Computed values

At the HSE06 ΔSCF on r²SCAN geometries level, Be on the Ga site adjacent to Li at an interstitial site (Be_Ga–Liᵢ) in wurtzite gallium(III) nitride (charge 0, atom: Li with 5 N at 1.88 to 2.29 Å, 1 Be at 2.10 Å and 5 Ga at 2.27 to 2.61 Å, part of the defect) (remark: such values missed their lab check, which had only other elements) shows a Li 1s binding energy minus that of lithium substituting for gallium in charge state -2 of 3.30 eV.